{"compound": "monoclinic W₂NCl₉", "space_group": "P2₁/c, #14", "system": "interstitial Ca atom (Caᵢ)", "method": "the study of a defect (r2SCAN+rVV10, against HSE06's band edges, with one trapped carrier's self-interaction removed)", "defect's formation energy in mid-gap, under the growth that favours it [eV]": -0.51, "interstitial's formation energy in mid-gap, from its element [eV]": -7.03}
{"compound": "triclinic WO3", "space_group": "P-1", "system": "interstitial Cl", "method": "the study of a defect (r2SCAN, against HSE06's band edges)", "defect's formation energy in mid-gap, under the growth that favours it [eV]": 2.71, "interstitial's formation energy in mid-gap, from its element [eV]": 1.51}
{"compound": "tetragonal BeCdSi₂As₄", "space_group": "I-4, #82", "system": "Ge incorporated on the As sublattice (Ge_As)", "method": "the study of a defect (r2SCAN, against HSE06's band edges)", "defect's formation energy in mid-gap, under the growth that favours it [eV]": 0.71}
{"compound": "hexagonal MgTa₂N₃", "space_group": "P6₃/mcm, #193", "system": "interstitial Cu atom (Cuᵢ)", "method": "the study of a defect (r2SCAN, against HSE06's band edges)", "defect's formation energy in mid-gap, under the growth that favours it [eV]": 8.33, "interstitial's formation energy in mid-gap, from its element [eV]": 8.33}
{"compound": "rhombohedral CdIn₄As₄S", "space_group": "R3m, #160", "system": "interstitial Na atom (Naᵢ)", "method": "the study of a defect (r2SCAN+rVV10, against HSE06's band edges)", "defect's formation energy in mid-gap, under the growth that favours it [eV]": 0.35, "interstitial's formation energy in mid-gap, from its element [eV]": -0.90}
{"compound": "tetragonal CdSb₂", "space_group": "I4₁22, #98", "system": "interstitial Cu atom (Cuᵢ)", "method": "the study of a defect (r2SCAN+rVV10, against HSE06's band edges)", "defect's formation energy in mid-gap, under the growth that favours it [eV]": 0.15, "interstitial's formation energy in mid-gap, from its element [eV]": 0.15}
{"compound": "triclinic Ag₃Cu₃P₂S₈", "space_group": "P1, #1", "system": "interstitial Ni atom (Niᵢ)", "method": "the study of a defect (r2SCAN, against HSE06's band edges)", "defect's formation energy in mid-gap, under the growth that favours it [eV]": 1.55, "interstitial's formation energy in mid-gap, from its element [eV]": 0.96}
{"compound": "orthorhombic Sn(SCN)F", "space_group": "Pnma, #62", "system": "interstitial Cu atom (Cuᵢ)", "method": "the study of a defect (r2SCAN+rVV10, against HSE06's band edges)", "defect's formation energy in mid-gap, under the growth that favours it [eV]": 1.57, "interstitial's formation energy in mid-gap, from its element [eV]": 1.27}
{"compound": "orthorhombic copper germanium sulfide (Cu₂GeS₃)", "space_group": "Imm2, #44", "system": "Cu on the Ge site (Cu_Ge)", "method": "the study of a defect (r2SCAN, against HSE06's band edges)", "defect's formation energy in mid-gap, under the growth that favours it [eV]": 0.97}
{"compound": "6H-silicon carbide", "system": "vanadium incorporated on the Si sublattice", "method": "the study of a defect (r2SCAN, against HSE06's band edges)", "defect's formation energy in mid-gap, under the growth that favours it [eV]": 2.71}
{"compound": "trigonal Sr₉Sn₃O₂", "space_group": "P-3m1, #164", "system": "interstitial Li atom (Liᵢ)", "method": "the study of a defect (r2SCAN, against HSE06's band edges)", "defect's formation energy in mid-gap, under the growth that favours it [eV]": 1.07, "interstitial's formation energy in mid-gap, from its element [eV]": 1.06}
{"compound": "AlTaO4", "space_group": "Pbcn", "system": "interstitial N", "method": "the study of a defect (r2SCAN, against HSE06's band edges)", "defect's formation energy in mid-gap, under the growth that favours it [eV]": 6.23, "interstitial's formation energy in mid-gap, from its element [eV]": 5.20}
{"compound": "monoclinic Sr₇W₄O₁₉", "space_group": "C2/m, #12", "system": "interstitial Na atom (Naᵢ)", "method": "the study of a defect (r2SCAN, against HSE06's band edges, with one trapped carrier's self-interaction removed)", "defect's formation energy in mid-gap, under the growth that favours it [eV]": 1.16, "interstitial's formation energy in mid-gap, from its element [eV]": 0.26}
{"compound": "monoclinic Mg₃Se₂S", "space_group": "Cc, #9", "system": "Ni incorporated on the Mg sublattice (Ni_Mg)", "method": "the study of a defect (r2SCAN+rVV10, against HSE06's band edges)", "defect's formation energy in mid-gap, under the growth that favours it [eV]": 0.75}
{"compound": "monoclinic Ga₇BN₈", "space_group": "Cm, #8", "system": "Pd incorporated on the Ga sublattice (Pd_Ga)", "method": "the study of a defect (r2SCAN, against HSE06's band edges)", "defect's formation energy in mid-gap, under the growth that favours it [eV]": 5.41}
{"compound": "beta-TaON", "space_group": "P21/c", "system": "interstitial Mn", "method": "the study of a defect (r2SCAN, against HSE06's band edges)", "defect's formation energy in mid-gap, under the growth that favours it [eV]": 1.47, "interstitial's formation energy in mid-gap, from its element [eV]": 1.32}
{"compound": "orthorhombic ordered Hg₀.₂₅Zn₀.₇₅Te", "space_group": "Pmn2₁, #31", "system": "Ag incorporated on the Zn sublattice (Ag_Zn)", "method": "the study of a defect (r2SCAN+rVV10, against HSE06's band edges)", "defect's formation energy in mid-gap, under the growth that favours it [eV]": 0.01, "defect's formation energy in mid-gap on its cheapest site, under the growth that favours it [eV]": 0.01}
{"compound": "rhombohedral ZnBeS₂", "space_group": "R3m, #160", "system": "O incorporated on the S sublattice (O_S)", "method": "the study of a defect (r2SCAN, against HSE06's band edges)", "defect's formation energy in mid-gap, under the growth that favours it [eV]": 1.72, "defect's formation energy in mid-gap on its cheapest site, under the growth that favours it [eV]": 1.72}
{"compound": "zinc-blende InP", "space_group": "F-43m", "system": "interstitial C", "method": "the study of a defect (r2SCAN, against HSE06's band edges)", "defect's formation energy in mid-gap, under the growth that favours it [eV]": 4.84, "interstitial's formation energy in mid-gap, from its element [eV]": 4.84}
{"compound": "trigonal BaMgO₂", "space_group": "P3₁21, #152", "system": "interstitial Co atom (Coᵢ)", "method": "the study of a defect (r2SCAN, against HSE06's band edges)", "defect's formation energy in mid-gap, under the growth that favours it [eV]": 2.15, "interstitial's formation energy in mid-gap, from its element [eV]": 2.15}
{"compound": "hexagonal silicon pyrophosphate (SiP₂O₇)", "space_group": "P6₃/m, #176", "system": "O self-interstitial (Oᵢ)", "method": "the study of a defect (r2SCAN, against HSE06's band edges)", "defect's formation energy in mid-gap, under the growth that favours it [eV]": 3.31, "interstitial's formation energy in mid-gap, from its element [eV]": 2.21}
{"compound": "A-lanthanum oxide", "system": "interstitial N atom (Nᵢ)", "method": "the study of a defect (r2SCAN, against HSE06's band edges)", "defect's formation energy in mid-gap, under the growth that favours it [eV]": 4.36, "interstitial's formation energy in mid-gap, from its element [eV]": 3.33}
{"compound": "tetragonal ordered AlSb₀.₅As₀.₅", "space_group": "I-42d, #122", "system": "In incorporated on the Al sublattice (In_Al)", "method": "the study of a defect (r2SCAN+rVV10, against HSE06's band edges)", "defect's formation energy in mid-gap, under the growth that favours it [eV]": 0.26}
{"compound": "orthorhombic ordered CdSe₀.₂₅S₀.₇₅", "space_group": "Pmn2₁, #31", "system": "interstitial C atom (Cᵢ)", "method": "the study of a defect (r2SCAN, against HSE06's band edges)", "defect's formation energy in mid-gap, under the growth that favours it [eV]": 4.56, "interstitial's formation energy in mid-gap, from its element [eV]": 4.56}
{"compound": "rhombohedral ordered In₀.₂Ga₀.₈Sb", "space_group": "R3m, #160", "system": "Cu incorporated on the In sublattice (Cu_In)", "method": "the study of a defect (r2SCAN+rVV10, against HSE06's band edges)", "defect's formation energy in mid-gap, under the growth that favours it [eV]": 0.53}
{"compound": "rhombohedral CdGa₄Sb₄S", "space_group": "R3m, #160", "system": "interstitial Na atom (Naᵢ)", "method": "the study of a defect (r2SCAN+rVV10, against HSE06's band edges)", "defect's formation energy in mid-gap, under the growth that favours it [eV]": 0.92, "interstitial's formation energy in mid-gap, from its element [eV]": -0.33}
{"compound": "YBiO3", "space_group": "R3c", "system": "Bi vacancy", "method": "the study of a defect (r2SCAN, against HSE06's band edges)", "defect's formation energy in mid-gap, under the growth that favours it [eV]": 0.24}
{"compound": "orthorhombic ordered Cd₀.₂Zn₀.₈Se₀.₈S₀.₂", "space_group": "Imm2, #44", "system": "Sb incorporated on the S sublattice (Sb_S)", "method": "the study of a defect (r2SCAN, against HSE06's band edges, with one trapped carrier's self-interaction removed)", "defect's formation energy in mid-gap, under the growth that favours it [eV]": 1.45}
{"compound": "wurtzite indium arsenide", "space_group": "P6₃mc, #186", "system": "Hg incorporated on the In sublattice (Hg_In)", "method": "the study of a defect (r2SCAN, against HSE06's band edges)", "defect's formation energy in mid-gap, under the growth that favours it [eV]": 0.83}
{"compound": "rhombohedral ordered Ga₀.₂₅Al₁.₇₅O₃", "space_group": "R-3, #148", "system": "interstitial Na atom (Naᵢ)", "method": "the study of a defect (r2SCAN, against HSE06's band edges, with one trapped carrier's self-interaction removed)", "defect's formation energy in mid-gap, under the growth that favours it [eV]": 4.03, "interstitial's formation energy in mid-gap, from its element [eV]": 2.69}
{"compound": "tetragonal ordered MgTe₀.₂₅Se₀.₅S₀.₂₅", "space_group": "P-4m2, #115", "system": "Sb incorporated on the Se sublattice (Sb_Se)", "method": "the study of a defect (r2SCAN+rVV10, against HSE06's band edges)", "defect's formation energy in mid-gap, under the growth that favours it [eV]": 1.20}
{"compound": "monoclinic ordered HgGeAs₀.₅P₁.₅", "space_group": "C2, #5", "system": "interstitial In atom (Inᵢ)", "method": "the study of a defect (r2SCAN, against HSE06's band edges)", "defect's formation energy in mid-gap, under the growth that favours it [eV]": 3.02, "interstitial's formation energy in mid-gap, from its element [eV]": 2.28}